Calculated properties

Q: What does harmonic transition-state theory on r²SCAN+rVV10//rev-vdW-DF2 give for the reaction MoO(NH)(OH)Cl2* → MoO(NH)Cl2* + OH* on Mo/N-terminated β-Mo2N(001) (remark: the same calculation in rev-vdW-DF2 missed its lab check on barriers)?
A: The log10 of the forward rate constant in s⁻¹ (200 °C) is 6.2, the log10 of the forward rate constant in s⁻¹ (300 °C) is 7.4, the log10 of the forward rate constant in s⁻¹ (400 °C) is 8.2 and the log10 of the backward rate constant in s⁻¹ (300 °C, per site at unit coverages) is 4.9.

Task: estimate the HSE06 on r²SCAN geometries result for an In atom (bonded to 6 O; 3.28 Å from the defect) at interstitial H (charge -1; as H on metal; nearest metals In at 1.9 Å, Zn at 1.9 Å, Zn at 2.5 Å, In at 3.2 Å and In at 3.3 Å) in amorphous InGaZnO4 (cooled at 3 K/ps) (remark: such values missed their lab check, which had only other elements; a learned potential made the glass; usually not the lowest form at this charge; includes a lasting rearrangement of the glass).
Answer: quadrupole coupling C_Q of ¹¹⁵In -332 MHz

Task: estimate the r²SCAN+rVV10//rev-vdW-DF2 result for Co(CH3CH(CH3)NC(CH2)NCH(CH3)CH3) adsorbed on Si-terminated CoSi2(111) (remark: the same calculation in rev-vdW-DF2 missed its lab check).
Answer: formation energy (against Co(s), CH4(g), NH3(g) and H2(g)) 6.51 eV

Q: What does r²SCAN+rVV10 give for one Cl2 molecule in hydrogenated amorphous carbon with 36 atomic percent hydrogen (simulated as C<sub>96</sub>H<sub>54</sub>) (at one cell's lowest site, centred 1.14 Å from the nearest atom of the undisturbed glass, closest contact Cl to H 2.44 Å) (remark: not checked against measurements; the glass is a bond-switching model; for the intact gas, which may also react with the glass)?
A: The solution energy (from the free gas, negative if bound) is 1.57 eV and the zero-point correction to the solution energy is 0.05 eV.

Task: estimate the ωB97M-V/C-PCM//B3LYP-D4 result for the aqueous Ga(OH)<sub>2</sub>(H<sub>2</sub>O)-AsH<sub>2</sub> + HF reaction (Ga–As cleavage, GaAs cluster model) (3 further explicit waters, etchant at 1 mol/L, a path on which the metal first binds the new group) (remark: this method missed its lab check; the metal has fewer neighbors than in many solids, so may react far more easily than its film; the metal may hold too few waters; ωB97M-V's barriers on metals are below measured ones).
Answer: Gibbs energy barrier at 25 °C (largest rise from the reactants or any minimum reached first) 93.5 kJ/mol and log10 of the Eyring rate per bond in s⁻¹ (25 °C, 1 mol/L of etchant) -3.6

Q: What does B2GP-PLYP-D3(BJ)//ωB97X-D3(BJ) give for gas-phase CO⁺ formation via e⁻ + Rh(CO)(NO) → Rh(NO) + CO⁺ + 2e⁻ (remark: not checked against measurements)?
A: The thermochemical threshold energy at 0 K is 15.86 eV.

Q: What does PBEsol on r²SCAN+rVV10 geometries give for La in place of Ba at the 180° domain wall on (100) in tetragonal BaTiO3 (with a and b clamped to SrTiO3, charge +1, defect at (0, 0, 0) of the non-polar parent's cell, one defect per 65 Å² of wall, wall moving held flat) (remark: not checked against measurements; the defect partly reverses its neighbours; uncorrected for its images' field, which can attract the wall)?
A: The barrier for the wall to step through the defect (easier direction) is 0.213 eV, the barrier for the wall to step through the defect (harder direction) is 0.321 eV, the highest overall climb for the wall to pass the defect (easier direction) is 0.321 eV and the highest overall climb for the wall to pass the defect (harder direction) is 0.321 eV.

Q: What does transition-state theory on HSE06-D3(BJ)//r²SCAN+rVV10 give for bis(cyclopentadienyl)dimethylhafnium adsorbed on a full inhibitor layer of acetic acid (bound by AcOH + OH* → C2H3O2* + H2O; 3.4 per nm²) on amorphous SiO2 with 4.1 OH per nm² (1.45 nm² cell, gas at 10 Pa) (remark: not checked against measurements; one patch of a glass that a learned potential made; the slab has a lower form; with estimated vibrations)?
A: The log10 of the equilibrium fractional coverage by the intact molecule, ignoring reactions (250 °C) is -7.1.